First-principles data

With r²SCAN+rVV10, we obtain for the reaction O-H* + MoO2Cl2 → O-MoO2Cl* + HCl at a full inhibitor layer of butyltrihydroxysilane (bound by Si(nBu)(OH)3 + H* → SiC4H11O2* + H2O; 2.8 per nm²), less one molecule per cell, on a-SiO2 with an OH site density of 4.1 sites/nm² (slab cell with a surface area of 1.45 nm²) (remark: one patch of a glass that a learned potential made; the slab has a lower form) a Bader charge of the reacting O atom at the transition state of -1.43 e, a Bader charge of the reacting H atom at the transition state of 0.51 e, a Bader charge of the reacting Mo atom at the transition state of 2.63 e and a Bader charge of the reacting Cl atom at the transition state of -0.54 e.